{"compound": "AlSb (F-43m) with Be on 6.25% of the Al sites (1.1×10²¹ cm⁻³)", "system": "periodic array of neutral dopants, at the undoped r2SCAN+rVV10 lattice, no spin-orbit coupling", "method": "r2SCAN", "remark": "the same calculation in HSE06 missed its lab check", "optical (conductivity) effective mass of holes [m_0]": 0.440, "plasma energy E_p without background dielectric screening [eV]": 1.83}
{"compound": "Be-doped GaAlAs2 (P-4m2, 6.25% of Al sites substituted, 6.8×10²⁰ cm⁻³)", "system": "ordered alloy, periodic dopants in charge state q = 0, undoped lattice parameters from r2SCAN, w/o SOC", "method": "TASK on r2SCAN geometries", "remark": "the same calculation in HSE06 missed its lab check", "optical (conductivity) effective mass of holes [m_0]": 0.480, "plasma energy E_p without background dielectric screening [eV]": 1.40}